Computed values

F on O's site in amorphous InGaZnO4 of low density (4.75 g/cm³), at an O site originally bonded to Ga at 1.88 Å, Zn at 2.01 Å, In at 2.26 Å, In at 2.45 Å | r²SCAN (remark: a learned potential made the glass; not checked against measurements; one site in one model; includes a lasting rearrangement of the glass) | Fermi level, counted upwards from the conduction band minimum, at which the ion takes two electrons and parts into a neutral O vacancy and a distant ion (charge +1): 0.71 eV
atomic H adsorbed on Al/Ni-terminated NiAl(110) precovered with 3.0 (EtCp) per nm², periodic surface cell of 1.64 square nanometres | r²SCAN+rVV10//rev-vdW-DF2 (remark: the same calculation in rev-vdW-DF2 missed its lab check on clean surfaces) | ΔE_f (vs. H2(g)): -0.47 eV
near-interface Si dangling bond with two O and one Si back-bonds at SiO2 on Si(111), 1.4 Å into the amorphous SiO2 from interface 1, total charge 0, reaction: Si• + H2O → Si-OH + H | HISS (remark: one path at one site in one model; the bonds that change differ from those named; the released atom ends up bonded, not free; an end point may not be fully relaxed; only one step of a longer route, starting from an intermediate; not checked against measurements) | transition-state energy relative to the isolated neutral dangling bond and gas-phase H2O: -0.26 eV
Si-N bond breaking in silicon nitride (modeled by the cluster Si(OH)2F-NHSiH3) by an aqueous etchant of HF plus H3PO4, reactants plus 3 explicit H2O, preformed etchant complex conc. 1 M, associative mechanism | PBE0-D3(BJ)/SMD//B3LYP-D4 (remark: this method missed its lab check; ωB97M-V's Si-N barriers are far below those from measured etch rates) | Δ‡G at 25 °C (greatest increase from the reactants or any preceding local minimum): 48.9 kJ/mol | base-10 logarithm of the per-bond Eyring rate in s⁻¹ at 25 °C and a pre-associated etchant concentration of 1 mol L⁻¹: 4.2
amorphous In-Ga-O with In:Ga = 2:1, O atom (neighbours Ga at 1.91 Å (which has 4 O), Ga at 1.98 Å (5 O), In at 2.27 Å (6 O), In at 2.40 Å (3 O); 2.51 Å from the defect) at an O vacancy with one H 2.6 Å away (charge -1; as H on metal; the missing O was bonded to 2 In and 1 Ga; the metals nearest to the vacant site are In at 1.4 Å, In at 1.9 Å, Ga at 2.2 Å, In at 3.4 Å and In at 3.4 Å) | r²SCAN (remark: not checked against measurements; a learned potential made the glass; metals trap two of the electrons, and in HSE06 such forms are almost never as stable as charge +1; without the cell's charged background, about 0.2 eV higher per unit of positive charge; with the core hole its sign may differ) | O 1s binding energy shift without final-state effects, relative to the O average in the defect-free film: 0.47 eV | defect-induced initial-state shift in the O 1s binding energy of the same atom: 1.10 eV
theta-alumina, nearest-neighbor Mg_Al–Mg_Al pair, charge +1, spin 3/2, on the Al site with 4 O at a mean 1.77 Å and the Al site with 6 O at a mean 1.93 Å, about C1 symmetry, nucleus: O with 2 Al at 1.82 to 1.92 Å and 1 Mg at 1.93 Å, 3.1 Å from the atom with the most spin | DD-PBE0 on HSE06 geometries | isotropic ¹⁷O hyperfine constant A_iso: -21.5 MHz | ¹⁷O anisotropic hfi parameter (A∥ − a)/2: -37.8 MHz | ¹⁷O quadrupolar coupling constant C_Q: -11.6 MHz | Voronoi spin population of the atom: 0.713 electrons
gas-phase dissociative electron attachment e⁻ + ScCl2(OSiMe3) → ScCl2 + OSiMe3⁻ | PBE0-D3(BJ)//ωB97X-D3(BJ) (remark: not checked against measurements) | 0 K thermochemical threshold energy: 3.02 eV
HfSe2 under ZrSSe (Se-Zr-S from the bottom), AbC BaC-stacked bilayer, stacking notation starts at the bottom, capitals mark anions, common in-plane lattice imposed on the layers | optB86b-vdW (remark: not checked against measurements) | valence-band maximum (VBM) vs. vacuum above the slab: -5.672 eV | conduction band minimum relative to the top vacuum level: -5.299 eV
hydroxylated rutile SnO2(110), with 4.7 terminal OH and 4.7 bridging OH per nm², ordered monolayer of the aminosilane C16H37NSi (O-H* + R-SiMe2(NMe2) → O-SiMe2R* + HNMe2, R = dodecyl), 2.33 × 10¹⁴ molecules/cm², 1 per cell | rev-vdW-DF2 (remark: this kind of calculation missed its lab check; sensitive to the slab's thickness; such tilts were far too large) | polar angle of the tail axis measured from the substrate normal: 64 °
Si-decorated Σ3(111)/[1-10] coherent twin GB in fcc-Al, taking the place of aluminum atoms, 2.89 solute atoms per square nanometre | r²SCAN (remark: the solute's site lies off the boundary plane) | smallest distance between an silicon atom and any aluminum atom: 2.80 angstrom | Δδ_n (normal expansion, relative to clean GB): -0.05 angstrom
clean β-Si3N4(0001) slab, O atom (bonded to C and Si; one of 2 alike) of intact adsorbed Si(OEt)4, adsorbate coverage of 0.67 per nm² | r²SCAN ΔSCF on r²SCAN+rVV10 geometries (remark: its lab check passed, but had no case like this; the surface is metastable, as it has a lower form; partly dissociated, with a bond stretched by over 18%) | O 1s core ionization energy (relative to the vacuum level of the surface with no adsorbate, calibrated using one experimental peak): 537.82 eV
Ni2Al3 (space group P-3m1), Cl migration by the interstitial mechanism | PBEsol on rescaled r²SCAN geometries (remark: not checked against measurements; the lowest interstitial has a host atom off its site, which may take a high barrier to reach; in the undisturbed crystal it would dissolve less, bind to vacancies much more strongly and perhaps move faster; one hop wasn't confirmed by a DFT saddle, so a barrier may be higher; reaching this path from the most stable site may cost more) | migration energy E_m within the (001) plane excluding ZPE: 0.87 eV | E_m in the (001) plane (incl. r2SCAN ZPE): 0.86 eV